First-principles data

HSE06@PBE predicts that the lead cadmium sulfide PbCdS2 [Cm] (-0.75% uniaxial strain along [001]) has a theoretical band gap of 1.59 eV. DFT-HSE06 gives antifluorite Mg2Ge [Fm-3m] a theoretical band gap of 0.53 eV. Experimentally, it has a band gap of 0.54 eV (antifluorite, 298 K). DFT-PBE predicts that rutile GeO2 [P42/mnm] (remark: doubtful) has a theoretical band gap of 1.25 eV. When it is measured, the band gap is 4.68 eV (rutile). DFT-PBE predicts that tausonite (STO) (at 8 GPa) has a theoretical band gap of 1.88 eV. Measurements on SrTiO3 (Pm-3m) at ambient pressure find a band gap of 3.2 eV (bulk). HSE06@PBE predicts that α-quartz silica has a theoretical band gap of 7.53 eV. Experimentally, it has a band gap of 8.9 eV (hexagonal, direct). HSE06@PBE gives layered hexagonal aluminum nitride [P6_3/mmc] (-1.5% biaxial strain in the (10-10) plane) a theoretical band gap of 4.70 eV. In experiments on unstrained AlN (P63mc), the band gap is 6.02 eV. DFT (LDA) predicts that KO3Br [R3m] (+1.5% shear strain between [0001] and [11-20]) has a theoretical band gap of 2.69 eV. DFT-HSE06 predicts that NaLi2CuO2 [I4mm] (+3% biaxial strain in the (001) plane) has a theoretical band gap of 3.99 eV. PBE+D3(BJ) predicts that Sn5SSe5Te4 [P3m1] (on the lattice of Pt5SSe5Te4) has a theoretical band gap of 0.00 eV. DFT-PBEsol predicts that the scandium gallium aluminum oxide Sc2GaAlO6 [P-6m2] (-0.75% uniaxial strain along [1-100]) has a theoretical band gap of 3.20 eV. HSE06@PBE gives BaHfO2F2 [R3m] (at 1.5 GPa) a theoretical band gap of 6.41 eV. DFT-PBE predicts that HfWTi2Si4 [Pm] (+2% uniaxial strain along [010]) has a theoretical band gap of 0.00 eV. HSE06@PBE predicts that the tin hafnium zirconium oxide Sn2HfZrO6 [R3m] (at 6 GPa) has a theoretical band gap of 3.59 eV. HSEsol gives BiSb3Se3Te3 [R3m] (-2.25% biaxial strain in the (001) plane, other dimensions held) a theoretical band gap of 0.18 eV. DFT-PBEsol gives YInGaP3 [C2/m] a theoretical band gap of 0.00 eV. r2SCAN0 predicts that the tantalum niobium phosphide TaNbP2 [Imm2] (+1% biaxial strain in the (010) plane) has a theoretical band gap of 0.00 eV.